{"formula": "amorphous In-Ga-Zn oxide (In:Ga:Zn = 4:1:1)", "case": "In atom (bonded to 6 O at 2.08 to 2.41 Å), defect-free, quenched sample 3", "xc": "HSE06 on r2SCAN geometries", "remark": "such values missed their lab check, which had only other elements; a learned potential made the glass", "¹¹⁵In quadrupolar coupling constant C_Q [MHz]": -134}
{"formula": "bare Ru(0001)", "case": "reaction Hf(MeCp)2Me(OMe) → Hf(MeCp)2(OMe)* + Me* (Hf(MeCp)2Me(OMe) = methoxo(methyl)bis(methylcyclopentadienyl)hafnium) at a full inhibitor layer of butylphosphonic acid (bound by BuPO3H2 → PC4H10O3* + ½ H2; 5.7 per nm²), less one molecule per cell,, 1.57 nm² cell, gas at 10 Pa", "xc": "transition-state theory on optB88-vdW//r2SCAN+rVV10", "remark": "not checked against measurements; a surface atom is drawn up, over an unknown barrier; from a constrained structure, not a true saddle; its electronic state is in doubt; the reference layer relaxed to a lower form; with estimated vibrations", "log10 of the surface reaction rate constant relative to the adsorbed state, k in s⁻¹, T = 250 °C": -61.4}
{"formula": "hexagonal GaN", "case": "interstitial Ni, total magnetic moment 1 μB for q = +1 and 0 μB for q = 0", "xc": "HISS", "remark": "from an extrapolated curve; such barriers missed their lab check, and real ones can be far lower", "classical activation energy for electron capture at charge +1, from the CC diagram [eV]": 0.06, "hole capture barrier E_b (classical, CCD, initial charge state q = 0) [eV]": 2.15}
{"formula": "gas-phase ion-pair formation e⁻ + GeMe3(NHMe) → GeMe2(NHMe)⁺ + CH3⁻ + e⁻", "xc": "B2GP-PLYP-D3(BJ)//ωB97X-D3(BJ)", "remark": "not checked against measurements", "0 K thermochemical threshold energy [eV]": 9.03}